Simulation summary

| Crystal | Case | Functional | Remark | Ground-state Bader charge of In [e] | Final-state Bader charge of In, including the core-hole charge [e] |
|---|---|---|---|---|---|
| bare bixbyite In2O3(111) | surface In atom (bonded to 5 O, and to Cl of the adsorbate; 1.3 Å below the adsorbate-free surface's top heavy atom) beside intact adsorbed MoO2Cl2, coverage 0.56 per nm² | r2SCAN on r2SCAN+rVV10 geometries | at best metastable, as a reacted form is lower | 1.90 | 2.32 |